- BN (F-43m), C on B's site next to C on B's site, charge +1, spin 1/2, about Cs symmetry, nucleus: B with 4 N at 1.55 to 1.57 Å, 2.35 Å from the atom with the most spin, mean of 2 alike: PBEsol on HSE06 geometries isotropic component of the boron-11 hyperfine interaction 17.3 MHz, axial part b of the boron-11 hyperfine tensor (where A∥ = a + 2b) 1.31 MHz, nuclear quadrupole coupling constant of ¹¹B 0.41 MHz, Voronoi spin population of the atom 0.021 electrons